{"formula": "α-O3W", "sg": "P4/nmm", "xc": "PET-OMat-S (machine-learned potential)", "remark": "doubtful", "total energy with respect to the P21/c structure [meV/atom]": -0.50}
{"formula": "anatase HfO2", "sg": "I41/amd", "xc": "PBE", "total energy with respect to the P21/c structure [meV/atom]": 1.02}